DFT results

monoclinic HfO2, pair made of a niobium substitutional on hafnium and a carbon substitutional on oxygen, charge +2, spin 1/2, on the O site with 3 Hf at a mean 2.08 Å, about C1 symmetry, nucleus: Nb with 6 O at 1.99 to 2.19 Å and 1 C at 2.02 Å, part of the defect, 2.02 Å from the atom with the most spin by HSE06 (remark: not checked against measurements) → ⁹³Nb quadrupolar coupling constant (CQ) 121 MHz, quadrupolar asymmetry parameter ηQ 0.50
α-quartz SiO2 (space group #154), pair made of a hafnium substitutional on silicon and a hafnium substitutional on silicon, charge -1, spin 1/2, about C1 symmetry, nucleus: O with 2 Hf at 1.93 to 1.97 Å, 1.97 Å from the atom with the most spin by r2SCAN on HSE06 geometries (remark: the sign means little, as η is near 1) → ¹⁷O nuclear quadrupole coupling e²Qq/h 1.43 MHz